Simulation summary

[r2SCAN meta-GGA] NaTlRaO3 (C2/c, No. 15): atomic volume = 17.0 Å^3/atom
[r2SCAN meta-GGA] BaPt2GeSb (P2_1/m, No. 11): 450 nm reflectance = 35 %, 550 nm reflectance = 49 %, 633 nm reflectance = 60 %, 650 nm reflectance = 60 %